When MeOH adsorbed on hydroxylated monoclinic HfO2(-111), with 2.3 terminal OH and 2.3 bridging OH per nm² (coverage 0.76 per nm², intact) is calculated with r2SCAN+rVV10, the shortest bond from adsorbate O to surface Hf is 2.28 Å, the shortest hydrogen bond (O-H···O, from the adsorbate's H to the acceptor) is 1.61 Å, the largest change in O-H bond length on adsorption is 0.047 Å, the largest change in C-O bond length on adsorption is 0.014 Å and the largest change in C-H bond length on adsorption is -0.007 Å.